Computed values

zinc telluride (F$\bar{4}$3m), 1/2[1$\bar{1}$0](111) slip, shuffle set, p = 10×10²⁰ cm⁻³ | LDA on r²SCAN geometries (remark: not checked against measurements) | γ$_{us}$ (normal and lateral relaxation): 664 mJ/m²